r2SCAN ΔSCF on r2SCAN+rVV10 geometries predicts that a surface Ge atom (bonded to H and 2 Ge, and to F of the adsorbate; 1.6 Å below the adsorbate-free surface's top heavy atom) beside reacted ClF3 (split into ClF (with no bond to the surface) and 2 × F (on Ge)) on Ge(100)-(2×1), with one OH and one H on each dimer, and every OH on the same side of the row (coverage 0.78 per nm²) (remark: a 3p hole stands in for the 3d one; other products may be lower) has a core-level Ge 3d5/2 binding energy (from the vacuum level of the adsorbate-free surface, calibrated to one measured line) of 34.56 eV, a core-level Ge 3d5/2 binding-energy shift (relative to the substrate's own line) of 0.72 eV, an initial-state part of the Ge 3d5/2 shift (relative to the substrate's own line) of 0.24 eV and a final-state (screening) part of the Ge 3d5/2 shift (relative to the substrate's own line) of 0.48 eV.